Simulation summary

Crystal; Case; Functional; Remark; Result
near-interfacial nitrogen vacancy in the Si4O5N2/Si(001) system; a-Si4O5N2 side, 1.7 Å from interface 1, site with 3 Si nearest neighbors; HISS; "one site in one model; the carrier is trapped on other atoms nearby; its rebonding leaves an atom further out short of a bond; the same calculation in HSE06 missed its lab check"; (+1/0) charge transition level above the Si VBM 0.85 eV
V_N–Cl complex near the Si(001)/Si3N4 interface; distance from interface 1 into the Si: 0.1 Å; TASK; "one site in one model; one charge is only metastable; the same calculation in HSE06 missed its lab check"; (+2/+1) charge transition level above the Si VBM -0.03 eV
interstitial H near the interface of SiO2 on Si(111); 0.8 Å into the Si from interface 1, bonded to 2 Si at charge +1, bonded to 1 Si at charge -1; TASK; "one site in one model; a metastable level in HSE06; its depth differs with its charge; the same calculation in HSE06 missed its lab check"; (0/-1) charge transition level above the Si VBM 0.73 eV
Si vacancy near the interface of a HfO2/SiO2 stack on Si(110); SiO2/Si(110) interface 1 at the upper face of the Si, 4.4 Å deep in Si, site with Si coordination number 4; TASK; "one site in one model; a nearby site is lower; a lower state of another sort isn't counted; the same calculation in HSE06 missed its lab check"; "(0/-1) charge transition level above the Si VBM 0.53 eV; (-1/-2) charge transition level above the Si VBM 0.81 eV"
interstitial O near the interface of Hf0.5Zr0.5O2/SiO2 on Si(001); 1.5 Å into the amorphous SiO2 from interface 3, the second interface of SiO2 with Hf0.5Zr0.5O2, bonded to 1 O + 1 Si at charge 0, bonded to 2 Si at charge -2; HISS; "one site in one model; a metastable level in HSE06; not converged with the cell's size; the same calculation in HSE06 missed its lab check"; (0/-1) charge transition level above the Si VBM 0.04 eV